DFT results

DFT (r2SCAN) gives BaSrHf2O6 in P4/mmm (P = 3 GPa) a calculated band gap of 4.28 eV.